Computed values

CdAlSbSe (R3m) by DFT-PBEsol => mean electron mass 0.07 electron masses
In2Al3As3P2 (Imm2) by DFT-r2SCAN => mean electron mass 0.22 electron masses
ZnScTlSSe3 (P1) by mBJ => mean electron mass 0.66 electron masses
Pb3GeO6 (R-3) by TPSS => mean electron mass 2.29 electron masses
TiRuAl2 (F-43m) by DFT (LDA) => mean electron mass 0.42 electron masses
Cu2BrI (P42cm) by MS2 => mean electron mass 0.63 electron masses
RbScSe2 (P-3m1) by TASK => mean electron mass 0.89 electron masses
Ba2Ag2SeTeCl2 (P4mm) by SCAN => mean electron mass 0.28 electron masses
Li2MgSnSe4 (I-4) by DFT-r2SCAN => mean electron mass 0.35 electron masses
CaMg2PAs (P3m1) by DFT-PBEsol => mean electron mass 0.38 electron masses
CuC2NH2I (P-1) by DFT (LDA) (remark: doubtful) => mean electron mass 2.23 electron masses
CuHg2AlS4 (I-42m) by r2SCAN+SOC => mean electron mass 0.12 electron masses
SnGe4Si (Imm2) by DFT-r2SCAN (remark: doubtful: the gap is so narrow that the bands may be inverted) => mean electron mass 0.02 electron masses
ScNaSSe (R3m) by vdW-DF-cx => mean electron mass 0.99 electron masses
Al4N3P (Cm) by revTPSS => mean electron mass 0.26 electron masses
Mg3NCl2I (Pm) by DFT-r2SCAN => mean electron mass 0.33 electron masses
Ga2Al2BiSb3 (C2) by DFT-PBEsol (remark: doubtful: the gap is so narrow that the bands may be inverted) => mean electron mass 0.02 electron masses
K3H2Br (P-3m1) by DFT-r2SCAN => mean electron mass 0.49 electron masses
Ca2HgF6 (Immm) by AM05 => mean electron mass 0.70 electron masses
ZnIn2S2TeSe (P1) by DFT-r2SCAN => mean electron mass 0.17 electron masses
Rb2AuF5 (P4/mmm) by DFT-r2SCAN (remark: doubtful) => mean electron mass 2.21 electron masses
Al4GaN5 (R-3m) by DFT-r2SCAN => mean electron mass 0.44 electron masses
Fr3OBr (P6_3/mmc) by r2SCAN+D3(BJ)-ATM => mean electron mass 0.29 electron masses
Cd4SSeTe2 (P3m1) by HSE12 => mean electron mass 0.13 electron masses
ZnGa6SiN8 (P-42m) by DFT-r2SCAN => mean electron mass 0.20 electron masses
InGa3Sb4Se4 (Cm) by DFT (LDA) => mean electron mass 0.26 electron masses
NaLuSb2O6 (R3) by GAM => mean electron mass 0.50 electron masses
Li6S2Se (I4/mmm) by mBJ (remark: doubtful) => mean electron mass 0.44 electron masses
cristobalite-like germanium(IV) selenide (I-42d) by DFT-PBEsol => mean electron mass 0.55 electron masses
Mg7S3Te4 (Imm2) by DFT-PBEsol => mean electron mass 0.21 electron masses
BeZnSn2Sb3P (P1) by DFT-r2SCAN => mean electron mass 0.18 electron masses
BaPdTe (F-43m) by LAK => mean electron mass 0.14 electron masses